Computed values

When an atomically thin sheet of monoclinic Sn<sub>3</sub>GeO<sub>4</sub> (P2<sub>1</sub>, no. 4) (N = 2 layers) is calculated with rev-vdW-DF2, the energy of cleavage is 0.34 J/m2.

We ran r2SCAN+D3(BJ) on an atomically thin sheet of trigonal Ta<sub>3</sub>NbS<sub>8</sub> (P-3m1, no. 164) (1 layer thick) and found that its energy of cleavage is 0.45 J/m2.

We ran PBE+D3(BJ) on a sheet of CuI (P3m1) (2 layers) and found that its energy of cleavage is 0.34 J/m2.

When an atomically thin sheet of 2H-WS<sub>2</sub> (P6<sub>3</sub>/mmc, no. 194) (N = 4 layers) is calculated with LDA, the energy of cleavage is 0.30 J/m2.